Calculated properties

r²SCAN+D3(BJ)-ATM+SOC predicts that Li2ZrTeO6 (space group R3) (+1.6% biaxial strain in the (0001) plane, other dimensions held) has an electron effective mass m* of 0.74 m0.

DFT (r2SCAN) predicts that Ruddlesden-Popper O$_{4}$SnSr$_{2}$ (space group I4/mmm) (-1% equibiaxial strain in (001)) has an electron effective mass m* of 0.36 m0.

DFT (r2SCAN) predicts that Li$_{2}$NO$_{2}$P (space group Cmc2$_{1}$) (+3% equibiaxial strain in (010)) has an electron effective mass m* of 0.57 m0.

DFT-PBE predicts that ordered In$_{0.5}$Ga$_{0.5}$P$_{0.5}$As$_{0.5}$ (space group I2$_{1}$2$_{1}$2$_{1}$) (ε = -1.5% along [010], all other strain components zero) (remark: doubtful: the gap is so narrow that the bands may be inverted) has an electron effective mass m* of 0.03 m0.

DFT (LDA) predicts that Ga3PAs2 (space group P3m1) has an electron effective mass m* of 0.05 m0.

PBE+D3(BJ) gives PtS$_{4}$Sn (space group P3m1) (-0.8% equibiaxial strain in (0001)) an electron effective mass m* of 0.54 m0.

revPBE predicts that quartz (O$_{2}$Si) (space group P3$_{1}$21) (-1.2% equibiaxial strain in (0001)) has an electron effective mass m* of 0.50 m0. Experimentally, O2Si (amorphous) has an electron mass of 0.5 m_e (film, tunnelling effective mass, thermally grown thin oxide, Fowler-Nordheim tunnelling).

DFT (LDA) gives matlockite-type BaBrF (space group P4/nmm) an electron effective mass m* of 0.48 m0.

PW91 gives ordered In$_{0.75}$Ga$_{0.25}$P (space group P-43m) an electron effective mass m* of 0.07 m0.

DFT-PBEsol gives ordered NaTa$_{0.5}$Nb$_{0.5}$O$_{3}$ (space group R-3) (remark: doubtful) an electron effective mass m* of 0.46 m0.

AM05 gives CsI$_{6}$PtRb (space group F-43m) (-0.8% equibiaxial strain in (111)) an electron effective mass m* of 0.36 m0.

DFT-PBE predicts that a two-dimensional (2D) nanosheet of HfO$_{2}$S$_{3}$SeZr (in-plane ε$_{xx}$ = ε$_{yy}$ = -1%) has an electron effective mass m* of 0.81 m0.

rSCAN gives a two-dimensional (2D) nanosheet of CdSe$_{2}$Sn an electron effective mass m* of 0.32 m0.

DFT (r2SCAN) gives Sc2In3YN6 (space group Cm) (remark: doubtful) an electron effective mass m* of 0.22 m0.

DFT (r2SCAN) gives Cu2InGaO4 (space group C2/m) (+2% uniaxial strain along [001]) an electron effective mass m* of 0.48 m0.

SCAN predicts that ordered Hf$_{0.75}$Ti$_{0.25}$O$_{2}$ (space group Cmmm) has an electron effective mass m* of 1.48 m0.

LAK predicts that ordered Ga$_{0.5}$Al$_{0.5}$As$_{0.5}$P$_{0.5}$ (space group Cm) (ε = +3% along [100], all other strain components zero) has an electron effective mass m* of 0.39 m0.

DFT (r2SCAN) predicts that Al2PAs (space group R3m) has an electron effective mass m* of 0.32 m0.

DFT (r2SCAN) gives ordered Sn$_{0.5}$Si$_{0.5}$O$_{2}$ (space group P-6m2) (in the GeSiO$_{4}$ lattice) an electron effective mass m* of 0.65 m0.

DFT-PBE predicts that Se$_{4}$SnZr (space group I-4) (+2% equibiaxial strain in (001)) has an electron effective mass m* of 0.70 m0.

AM05 gives Ba2PbSnO6 (space group I4/m) (at 6 GPa) an electron effective mass m* of 0.30 m0.

WC gives AlO$_{5}$YZr (space group Amm2) (under 6 GPa pressure) an electron effective mass m* of 0.67 m0.

DFT-PBEsol gives a sheet of BaBrI an electron effective mass m* of 0.85 m0.

DFT-PBEsol gives TaVMoO8 (space group P1) (P1 order with 100% unlike pairs) an electron effective mass m* of 0.70 m0.

DFT-PBEsol gives MgZnIn4O8 (space group F-43m) an electron effective mass m* of 0.21 m0.

DFT-PBEsol predicts that CdMnTe2 (space group Cm) (-1.5% uniaxial strain along [010]) has an electron effective mass m* of 1.31 m0.

DFT-PBEsol predicts that ordered Sc$_{0.5}$Al$_{0.25}$In$_{0.25}$N (space group Pmm2) has an electron effective mass m* of 0.54 m0.

PBE+D3(BJ) predicts that a two-dimensional (2D) nanosheet of Sb$_{2}$Se$_{2}$Te has an electron effective mass m* of 0.12 m0.

DFT-PBE predicts that ordered Hf$_{0.75}$Zr$_{0.25}$O$_{2}$ (space group P1) (-0.75% equibiaxial strain in (001)) has an electron effective mass m* of 1.79 m0.

r²SCAN+rVV10 predicts that O$_{9}$Pb$_{3}$TiZr$_{2}$ (space group Amm2) has an electron effective mass m* of 1.29 m0.

DFT (LDA) gives α-quartz-type AsGaO$_{4}$ (+3% equibiaxial strain in (11-20)) an electron effective mass m* of 0.47 m0.

DFT-PBEsol gives TaNbO5 (space group C2/m) (remark: doubtful) an electron effective mass m* of 0.40 m0.